First-principles data

Q: What does PBEsol on HSE06 geometries give for Hf on Al's site next to Hf on Al's site in θ-Al2O3 (C2/m) (charge +1, spin 1/2, on the Al site with 6 O at a mean 1.93 Å and the Al site with 6 O at a mean 1.93 Å, about Cs symmetry, nucleus: Al with 6 O at 1.83 to 2.05 Å, 3.15 Å from the atom with the most spin)?
A: The e²qQ/h of ²⁷Al is 5.13 MHz and the N↑ − N↓ in the atom's Voronoi cell is 0.002 electrons.

Task: estimate the HSE06 result for the (O_{N} + C_{N}) complex in aluminum nitride (charge +1, spin 1/2, about C1 symmetry, nucleus: Al with 2 N at 1.86 to 1.87 Å, 1 C at 1.91 Å and 1 O at 1.96 Å, 1.91 Å from the atom with the most spin).
Answer: e²qQ/h of ²⁷Al 16.0 MHz, EFG asymmetry (Vxx − Vyy)/Vzz 0.47, N↑ − N↓ in the atom's Voronoi cell 0.003 electrons, s-orbital spin population in the atom's PAW sphere -0.004 electrons, p contribution to the site's PAW-sphere spin magnetisation -0.004 electrons and d-projected spin magnetization within the atom's PAW sphere 0.004 electrons

Task: estimate the PBEsol on HSE06 geometries result for the (Al_{Si} + Al_{Si}) complex in disilicon dinitride oxide (Cmc2₁, no. 36) (charge 0, spin 1, about C1 symmetry, nucleus: Al with 1 O at 1.68 Å and 3 N at 1.79 to 1.89 Å, part of the defect, 1.86 Å from the atom with the most spin).
Answer: e²qQ/h of ²⁷Al -7.90 MHz and N↑ − N↓ in the atom's Voronoi cell -0.001 electrons

Task: estimate the HSE06 result for Al on Ge's site next to Al on Ge's site in alpha-quartz GeO2 (P3121) (charge -1, spin 1/2, about C1 symmetry, nucleus: Al with 4 O at 1.72 to 1.83 Å, part of the defect, 1.83 Å from the atom with the most spin, mean of 2 alike).
Answer: e²qQ/h of ²⁷Al 10.1 MHz, EFG asymmetry (Vxx − Vyy)/Vzz 0.34, N↑ − N↓ in the atom's Voronoi cell -0.005 electrons, s-orbital spin population in the atom's PAW sphere -0.003 electrons and p contribution to the site's PAW-sphere spin magnetisation -0.006 electrons

Task: estimate the DD-PBE0 on HSE06 geometries result for the (Si_{N} + Al_{Si}) complex in beta-silicon nitride (charge +1, spin 1/2, on the N site with 3 Si at a mean 1.73 Å, about C1 symmetry, nucleus: Al with 3 N at 1.77 to 1.79 Å and 1 Si at 2.49 Å, part of the defect, 2.49 Å from the atom with the most spin) (remark: this charge is never the stable one).
Answer: e²qQ/h of ²⁷Al 24.7 MHz and N↑ − N↓ in the atom's Voronoi cell 0.096 electrons

Task: estimate the r²SCAN on HSE06 geometries result for Al on Si's site next to interstitial H in ZrSiO4 (I41/amd) (charge -1, spin 1/2, about C1 symmetry, nucleus: Al with 4 O at 1.71 to 1.78 Å, part of the defect, 3.86 Å from the atom with the most spin) (remark: this charge is never the stable one).
Answer: e²qQ/h of ²⁷Al -11.4 MHz and N↑ − N↓ in the atom's Voronoi cell 0.001 electrons

Q: What does PBEsol on HSE06 geometries give for the (B_{C} + Al_{Si}) complex in 4H-silicon carbide (4H polytype, charge +1, spin 1/2, on the hexagonal site of Si and the quasi-cubic site of C, about Cs symmetry, nucleus: Al with 3 C at 1.93 Å and 1 B at 2.38 Å, part of the defect, 2.38 Å from the atom with the most spin) (remark: this charge is never the stable one; probably depends on the cell's size)?
A: The e²qQ/h of ²⁷Al is 24.7 MHz and the N↑ − N↓ in the atom's Voronoi cell is 0.004 electrons.

Task: estimate the r²SCAN on HSE06 geometries result for Al on Ti's site next to interstitial H in anatase TiO2 (I41/amd) (charge +1, spin 1/2, about Cs symmetry, nucleus: Al with 6 O at 1.84 to 1.98 Å, part of the defect, 1.92 Å from the atom with the most spin) (remark: a lower, rearranged state exists).
Answer: e²qQ/h of ²⁷Al -3.13 MHz and N↑ − N↓ in the atom's Voronoi cell -0.008 electrons